Computed values

According to r²SCAN, ZrMnAl2 (Cmcm) has a cell volume per atom of 17 Å3/atom.
At the r²SCAN level, LaYIn6 (#187) shows a reflectivity at 450 nm of 62 %, a reflectivity at 550 nm of 69 %, a reflectivity at 633 nm of 73 % and a reflectivity at 650 nm of 73 %.
At the r2SCAN+U+rVV10 level, CsWH2Cl8 (P-1) shows an electron effective mass along b of 2.3 m_e and a me* at 14° from c of 20 m_e.
At the r²SCAN level, V5B6 (#65) shows a G-modulus of 249 GPa, an E-modulus of 581 GPa, a Poisson ratio of 0.17, a crystal density of 5.59 g/cm^3, a bulk modulus of elasticity of 290 GPa and a universal anisotropy index (5G_V/GR + KV/KR − 6) of 0.10.
At the r²SCAN level, Rh2ZrSi (#63) shows a ratio of absorption cross-section to particle volume for a small sphere suspended in water at wavelengths of 400 to 700 nm of 13 μm²/μm³ and a ratio of absorption cross-section to particle volume for a small sphere suspended in water at wavelengths of 700 to 1350 nm of 4.2 μm²/μm³.
According to r2SCAN shifted to the HSE06 gap, SrAg6F8 (#148) has a long-wavelength index of refraction of 1.79, an optical dielectric constant of 3.20, a refractive index n (λ = 589 nm) of 1.84, a long-wavelength refractive-index anisotropy of 0.003, an optical anisotropy Δn (589 nm) of 0.007 and a lowest photon energy with direct absorption coefficient α_dir ≥ 1 μm⁻¹ of 2.87 eV.
At the r²SCAN level, Co4AgGa5 (#123) shows an average atomic basin volume of cobalt from Bader analysis of 12.0 Å3, an average atomic basin volume of silver from Bader analysis of 17.6 Å3 and an average atomic basin volume of gallium from Bader analysis of 12.2 Å3.
At the r2SCAN shifted to the HSE06 gap + spin-orbit coupling level, RbPbBr3 (Cmcm) shows a refractive index n along [100] at λ = 589 nm of 2.17, a nb(589 nm) of 2.11 and an index of refraction for c-polarized light (589 nm) of 2.25.
At the r²SCAN level, beta-iron disilicide shows a conduction-band effective mass of 3.70 m_e.
According to r²SCAN, Pb2RhF7 (#14) has a G-modulus of 19.0 GPa, an E-modulus of 51.4 GPa, a Poisson ratio of 0.35, a crystal density of 7.40 g/cm^3, a bulk modulus of elasticity of 57.8 GPa and a universal anisotropy index (5G_V/GR + KV/KR − 6) of 0.98.
At the r²SCAN level, zinc oxide (#186) shows a n(Zn 3d) per atom summed over filled states of 9.9, a centre of gravity of the occupied Zn 3d states with respect to the top of the valence band of -4.63 eV, a n(O 2p) per atom summed over filled states of 5.4 and a centre of gravity of the occupied O 2p states with respect to the top of the valence band of -3.14 eV.
At the r2SCAN+rVV10 level, CsTiPS5 (#2) shows a conduction-band effective mass of 3.20 m_e.